Calculated properties

low-density amorphous InGaZnO₄ (5.24 g/cm³), O atom (bonded to 2 In and 2 Zn; 2.54 Å from the defect) at an O vacancy (charge +2; the missing O was bonded to 1 In, 1 Ga and 1 Zn; nearest metals In at 2.2 Å, Zn at 2.7 Å, Ga at 2.8 Å, Zn at 3.0 Å and Zn at 3.2 Å)
functional: r2SCAN
remark: not checked against measurements; a learned potential made the glass; without the cell's charged background, about 0.2 eV higher per unit of positive charge; with the core hole its sign may differ
initial-state O 1s binding-energy shift (relative to its element's mean in the defect-free film): 0.26 eV
initial-state O 1s binding-energy shift (relative to the same atom without the defect): 0.46 eV